DFT results

Compound, Space group, Case, Theory, Remark, Result
orthorhombic AgCu4Al3, Pmma, "neutral Al-on-Ag antisite (Al(Ag)), supercell of 32 atoms", DFT-LDA, -, "near-Fermi-level density of states (DOS, window half-width ≈ 0.4 eV) 0.218 states/eV per atom"
monoclinic LaCu6In6, C2/m, "substitutional Pb on the In site (Pb(In)) (site 2 of 3), 1/12 substitution", GGA-PBEsol, -, "near-Fermi-level density of states (DOS, window half-width ≈ 0.4 eV) 0.295 states/eV per atom"
tetragonal CaAgAsO4, I-4, "substitutional K on the Ca site (K(Ca)), 1/4 substitution", TPSS, -, computed maximum bandgap in the neighbourhood of the Fermi energy 1.741 eV; computed energy separation between the highest filled and lowest empty states 0.141 eV
CsInBr3, P-1, -, MS1, -, computed lowest direct bandgap 3.112 eV
Pd4Cu3In2, C2/m, "(001) surface, 15.9 Å film", r²SCAN, -, surface energy γ 1.48 J/m²
monoclinic SrCa2YSe4, P2/m, "neutral Ca-on-Se antisite (Ca(Se)) (next to 3 Ca, 2 Sr and 1 Y), 32-atom cell, chemical potentials of the pure elements", r²SCAN, -, formation energy 8.18 eV
triclinic Hf2Zr2C3, P-1, "substitutional B on the C site (B(C)) (next to 3 Hf and 3 Zr), 1/12 substitution", DFT-LDA, doubtful: it includes the strain energy of another functional's geometry, energy of substitution 1.21 eV
(0001) trigonal Ba2NiF6 surface, P-3m1, 9.0 Å thick film, r²SCAN, -, valence band maximum below the vacuum level 4.58 eV
monoclinic Zr2Sn3S3Se7, Cm, -, r²SCAN, doubtful: it includes the strain energy of another functional's geometry, formation energy -0.87 eV per atom
monoclinic Ti2Mo3Si3, C2/c, "substitutional Mn on the Ti site (Mn(Ti)), 1/8 substitution", PET-OMat-S (machine-learned potential), -, energy of substitution 1.01 eV
tetragonal Ti2Ni2InSb, I-42d, -, PET-OMat-S (machine-learned potential), -, mean atomic volume 17.5 A^3/atom
(110) tetragonal FeCoNi surface, P4/mmm, 5.2 Å thick film, MACE-MPA-0 (machine-learned potential), -, surface energy γ 2.39 J/m²
(010) monoclinic Ca2Fe2Ge2N surface, C2/m, 5.9 Å thick film, r²SCAN, -, computed bandgap energy 0.00 eV
monoclinic AgCuIn2Se2Te2, C2, "substitutional Sb on the Te site (Sb(Te)), 1/8 substitution", r²SCAN, -, "cell length a 8.629 Å; b lattice parameter 12.33 Å; c-axis lattice parameter 6.138 Å; ⟨d_NN⟩ (dopant site, 4-fold coordination) 2.695 Å; relative change in volume per atom -0.219 %"
La5P4Sb, C2/m, "(100) surface, 12.4 Å film", GGA-PBEsol, -, surface energy γ 1.44 J/m²
cubic CrMn2Co, Fm-3m, "substitutional Fe on the Co site (Fe(Co)), 1/8 substitution", PBEsol+DMFT, -, largest local d moment surviving at long times in the paramagnet 2.815 μ_B; highest instantaneous on-site magnetic moment of the d electrons 3.216 μ_B
orthorhombic LaYCu2Hf4N8, Amm2, -, HSE, -, formation energy -1.39 eV per atom
(11-20) rhombohedral perovskite barium cerate surface, -, 6.2 Å thick film, r²SCAN, -, nearest-neighbor distance averaged over all atoms 2.240 Å; film thickness (nucleus to nucleus) 5.005 Å; separation of the closest pair of atoms 2.029 Å
orthorhombic Cd8S7Se, Pmm2, "substitutional Cu on the Cd site (Cu(Cd)) (site 2 of 6), 1/16 substitution", r²SCAN, -, cell spin magnetic moment 1 μ_B; maximum spin magnetic moment on a single atom 0.366 μ_B
NpAl3, Pm-3m, "Zr substituting for Np, 1 in 8", GGA-PBEsol, -, cell spin magnetic moment 4.987 μ_B; maximum spin magnetic moment on a single atom 3.513 μ_B
monoclinic IGZO, Cm, -, HSE, -, median energy of optical transitions 10.91 eV
monoclinic AuCuSi2, P2/m, "neutral Si-on-Au antisite (Si(Au)), 32-atom cell, chemical potentials of the pure elements", SevenNet-l3i5 (machine-learned potential), -, formation energy 0.54 eV
rhombohedral Pb3Nb2O8, R-3m, -, mBJ, -, electron band mass 1.79 m0
Th7Te12, P-6, "neutral C interstitial, 38-atom cell", r²SCAN, -, largest displacement magnitude among host-lattice atoms 0.368 Å
CsRbTe3, Cmc21, "(110) surface, 20.5 Å film", r²SCAN, -, valence band maximum below the vacuum level 4.05 eV
(010) orthorhombic In4GaP4As surface, Imm2, 4.1 Å thick film, HSE, -, E_vac − E_CBM 3.57 eV
(10-10) hexagonal ZrCoZn surface, P-62m, 11.7 Å thick film, MACE-MPA-0 (machine-learned potential), -, surface energy γ 1.86 J/m²
tetragonal HfTiIr4Zn2, P4/mmm, "neutral Ti-on-Ir antisite (Ti(Ir)), supercell of 32 atoms", HSE, -, "near-Fermi-level density of states (DOS, window half-width ≈ 0.4 eV) 0.160 states/eV per atom"
monoclinic Cs2SrSn2Se4, C2/m, -, PBEsol+D3, doubtful: it includes the strain energy of another functional's geometry, formation energy -1.12 eV per atom
monoclinic ZnInGeN3, P21, "neutral Zn-on-Ge antisite (Zn(Ge)), 36-atom cell, chemical potentials of the pure elements", PET-OMat-S (machine-learned potential), -, formation energy 3.16 eV
orthorhombic Ru3CoNi2Al6, Amm2, "substitutional Au on the Ru site (Au(Ru)) (next to 8 Al, 2 Co, 1 Ni and 3 Ru), 1/6 substitution", GGA-PBEsol, -, "near-Fermi-level density of states (DOS, window half-width ≈ 0.4 eV) 0.391 states/eV per atom"
monoclinic La2AgGa2, C2/m, -, GGA-PBEsol, -, "near-Fermi-level density of states (DOS, window half-width ≈ 0.4 eV) 0.866 states/eV per atom"